Simulation summary

A (100) slab of LaIrSbO (P4/nmm, tetragonal) (8.4 Å thick film) was studied in TM (remark: doubtful: it includes the strain energy of another functional's geometry), where its surface energy equals 1.21 J/m2.
NaCNS (Pnma, orthorhombic) was studied in HSE12s, where its calculated band gap equals 5.38 eV.
VPd6Cu5 (C2/m, monoclinic) was studied in r2SCAN+SOC, where its density of states within about 0.4 eV of the Fermi level equals 0.578 states/eV per atom.
Pb8Sn2SeS5Te4 (Amm2, orthorhombic) was studied in MACE-MPA-0 (machine-learned potential), where its highest zone-centre vibration of the computed cell equals 248.1 cm⁻¹.
A Cd substitutional on Ag in Cs3K2AgSb2 (R-3m, rhombohedral) (substituted fraction x = 1/4) was studied in B3LYP, where its calculated widest gap near the Fermi level equals 0.927 eV and its largest spin moment on one atom equals 0.040 μB.
Within GGA-PBEsol, PbCd3Se3S (Cm, monoclinic) is found to have a bulk modulus of 36 GPa.
Within GFN1-xTB (tight binding), a Sb substitutional on Nb (site 1 of 2) in Nb3S4 (P-3m1, trigonal) (substituted fraction x = 1/12) is found to have a density of states within about 0.4 eV of the Fermi level of 1.019 states/eV per atom.
Within HSE06+D3, a sheet of SrS2O6 (R3) (3 layers) is found to have an electron affinity of 1.90 eV.
Within HSE, the (110) surface of PbCO2Cl (C2/m) (16.6 Å film) is found to have a calculated smallest direct gap of 4.619 eV.
Within GGA-PBEsol, a (11-20) slab of RbLaS2 (R-3m, rhombohedral) (8.5 Å thick film) is found to have an electron affinity of 1.82 eV.
Within HSE, the (110) surface of ZrPtZn2 (F-43m) (4.5 Å film) is found to have a work function of 4.05 eV.
An isolated sheet of Hf3S2Se2Te2 (C2, monoclinic) (number of layers: 1) was studied in mBEEF (remark: doubtful: it includes the strain energy of another functional's geometry), where its formation energy equals -1.31 eV/atom.
Within HSE, ordered HfAs0.5P0.5 (P63/mmc, hexagonal) (remark: doubtful: it includes the strain energy of another functional's geometry) is found to have a formation energy of -1.36 eV/atom.
A neutral Cl-on-N antisite defect in VNCl4 (P-1, triclinic) (supercell size: 36 atoms) was studied in MVS, where its net spin moment of the cell equals 1.954 μB and its largest spin moment on one atom equals 1.750 μB.
TaTi4Pt3 (Cmmm) was studied in GGA-PBEsol, where its density of states within about 0.4 eV of the Fermi level equals 1.199 states/eV per atom and its energy of mixing from Ta5Pt3 and Ti5Pt3 in the Cmmm structure equals 2.788 meV/atom.
Hf9Zr3N5F (P1, triclinic) (distant pair) was studied in optB88-vdW (remark: doubtful: it includes the strain energy of another functional's geometry), where its interaction energy of the pair (negative for attraction) equals 0.041 eV.
A neutral Zr vacancy (site 1 of 4) in Zr4VCN4 (P1, triclinic) (30-atom supercell, elemental reference states) was studied in GGA-PBEsol, where its formation energy equals 3.73 eV.
Within GGA-PBEsol, Sc6Al2O (Fm-3m, cubic) is found to have a highest zone-centre vibration of the computed cell of 456.3 cm⁻¹, a Poisson's ratio (Hill average) of 0.240, a longitudinal speed of sound in a polycrystal of 6.781 km/s, a transverse speed of sound in a polycrystal of 3.966 km/s and an elastic Debye temperature of 494.3 K.
Within r²SCAN, a neutral Sn vacancy (8-fold site) in BaPdSn3 (I4mm, tetragonal) (supercell size: 25 atoms) is found to have a mean outward shift of the defect site's first shell of neighbours of 0.220 Å and a largest shift of a host atom of 0.221 Å.
Within r²SCAN, Sn3Ge11 (R3m, rhombohedral) is found to have a lattice constant a of 4.157 Å and a lattice constant c of 71.33 Å.
A (100) slab of Cu2HfS3 (P21/m, monoclinic) (18.1 Å thick film) was studied in r2SCAN+D3(BJ)-ATM, where its electron affinity equals 4.35 eV.
A (10-10) slab of YScSb2 (P-3m1, trigonal) (14.5 Å thick film) was studied in DFT-LDA, where its density of states within about 0.2 eV of the Fermi level equals 0.188 states/eV per atom.
Within PBEsol+DMFT, a Pd substitutional on Pb in rock-salt PbS (substituted fraction x = 1/16) is found to have a largest lasting moment of a d shell in the paramagnet of 0.507 μB and a largest instantaneous moment of a d shell of 0.933 μB.
Within BLYP, a (001) slab of Pd3AuCu (C2/c, monoclinic) (4.5 Å thick film) is found to have a work function of 4.93 eV.
Within optB88-vdW, TaNbN (P21/m, monoclinic) is found to have a volume of 13.7 Å³/atom.
The (100) surface of ScBiO3 (Pnma) (5.8 Å film) was studied in DFT-LDA, where its calculated smallest direct gap equals 2.674 eV.
Within GGA-PBEsol, Li2BaAs2 (I4/mmm, tetragonal) is found to have an elastic constant C44 of 40.04 GPa, a Poisson's ratio (Hill average) of 0.169, a longitudinal speed of sound in a polycrystal of 4.389 km/s, a transverse speed of sound in a polycrystal of 2.770 km/s and an elastic Debye temperature of 325.9 K.
A (11-20) slab of Ta2TiSiC4 (P3m1, trigonal) (8.2 Å thick film) was studied in PET-OMAD-S (machine-learned potential), where its surface energy equals 2.12 J/m2.
Within HSE, a (010) slab of TiMo2NbC4 (C2/m, monoclinic) (7.7 Å thick film) is found to have a calculated band gap of 0.00 eV.
Within GGA-PBEsol, Si2GeC2 (Cm, monoclinic) is found to have a density of states within about 0.4 eV of the Fermi level of 0.093 states/eV per atom and an energy of mixing from Ge3C2 and Si3C2 in the Imm2 structure of -34.05 meV/atom.
Nb substituting for V (site 2 of 2) in V4MoRh5 (P4/mmm) (25% Nb) was studied in HSE, where its density of states within about 0.4 eV of the Fermi level equals 0.723 states/eV per atom.
Within MS-B86bl, TaGe2 (P6222) (remark: doubtful: it includes the strain energy of another functional's geometry) is found to have a formation energy of -0.29 eV/atom.